With LDA, we obtain for a neutral La interstitial in B<sub>6</sub>La (Pm-3m) (28-atom cell, B-rich growth conditions) (remark: doubtful: it includes the strain energy of another functional's geometry) a defect formation energy of 13.65 eV. With GGA-PBE, we obtain for a neutral Ti vacancy in alpha-Ti (relative to the pure elements, supercell of 36 atoms) a defect formation energy of 2.10 eV. In experiments on Ti (P63/mmc), the vacancy formation energy is 1.27 eV.